Simulation summary

compound, symmetry, case, method, remark, result
"single O2 molecule on a free-standing h-BN monolayer with a triangular vacancy of six B and three N atoms, each of its 9 rim atoms terminated by one H", -, in the physisorbed state, rev-vdW-DF2 on r2SCAN+rVV10 geometries, -, net spin moment 2 μ_B
zirconium disilicide, Cmcm, "cleavage on the (101) plane, C49 phase with c < a < b, cleaved so that one atomic plane's atoms go partly to each side, exposing Si on one surface and both Zr and Si on the other", r2SCAN, "this cut was chosen for its relaxed work, and a flat one may break fewer bonds", decohesion stress at 1.05 Å opening without atomic relaxation 18.9 GPa; decohesion stress at 1.4 Å opening without atomic relaxation 13.2 GPa; decohesion stress at 1.9 Å opening without atomic relaxation 7.78 GPa; decohesion stress at 2.6 Å opening without atomic relaxation 3.54 GPa; decohesion stress at 3.6 Å opening without atomic relaxation 1.07 GPa
TS of the ligand exchange Pt(CH3)2(CO)2(g) + AlH3(g) → PtH(CH3)(CO)2(g) + AlH2(CH3)(g), -, along the singlet reaction coordinate, ωB97X-D3(BJ), -, forming Al–C bond length 2.39 Å; MBO of the forming Al–C bond 0.30
"TiO2:In,H (rutile, 1 In_Ti + 1 H_i in 16 f.u.)", -, "most stable configuration found, fully relaxed cell, P1 symmetry", r2SCAN+rVV10, not checked against measurements; the rutile cell can't hold a distortion that may lower it, oxygen character of the valence-band-edge states 0.98; Ti character of the CBM 0.95; O character of the CBM 0.05